amorphous Ga-Zn oxide (Ga:Zn = 1:2), Zn atom (bonded to 4 O at 1.91 to 2.02 Å), defect-free, quenched sample 6 by LAK on r²SCAN geometries (remark: such values missed their lab check; a learned potential made the glass) -> quadrupole coupling C_Q of ⁶⁷Zn 15.8 MHz
amorphous gallium-zinc oxide (1:5 Ga:Zn), Zn atom (bonded to 4 O; to 5 O without the defect; 2.02 Å from the defect) at an O vacancy (charge +2; the missing O was bonded to 4 Zn; nearest metals Zn at 1.9 Å, Zn at 2.0 Å, Zn at 2.3 Å, Zn at 2.4 Å and Ga at 2.9 Å) by r2SCAN (remark: such values missed their lab check; a learned potential made the glass) -> quadrupole coupling C_Q of ⁶⁷Zn -22.1 MHz, field-gradient asymmetry η 0.60
amorphous gallium-zinc oxide (1:1 Ga:Zn), Zn atom (bonded to 4 O; to 6 O without the defect; 3.34 Å from the defect) at interstitial H (charge -1; as a hydroxyl; nearest metals Zn at 2.3 Å, Zn at 2.4 Å, Ga at 2.6 Å, Zn at 2.9 Å and Ga at 2.9 Å) by LAK on r²SCAN geometries (remark: such values missed their lab check; a learned potential made the glass; metals trap two of the electrons; includes a lasting rearrangement of the glass) -> quadrupole coupling C_Q of ⁶⁷Zn -14.8 MHz
amorphous indium gallium zinc oxide with an atomic ratio of In:Ga:Zn = 1:3:2, Zn atom (bonded to 4 O at 1.94 to 2.06 Å), defect-free, quenched sample 8 by r²SCAN with semicore states (remark: such values missed their lab check; a learned potential made the glass) -> quadrupole coupling C_Q of ⁶⁷Zn -19.4 MHz